regular Si-Si bond with added 2 F near the interface of SiO2 on Si(001) (model 2), depth in Si = 1.9 Å, relative to interface 1 | TASK (remark: one site in one model; a metastable level in HSE06; the defect moves or rebonds away from this site; the same calculation in HSE06 missed its lab check) | Fermi energy relative to the Si VBM at which charge states +2 and +1 are equally stable: 0.85 eV
Si dangling-bond defect of the Si_2O≡Si type near the interface of HfSiO<sub>4</sub> on Si(001), 0.7 Å deep in Si, interface 1, top HfSiO<sub>4</sub>/Si(001) interface | r²SCAN (remark: one site in one model; one charge is only metastable; the same calculation in HSE06 failed its lab check) | Fermi energy relative to the Si VBM at which charge states 0 and -1 are equally stable: 0.80 eV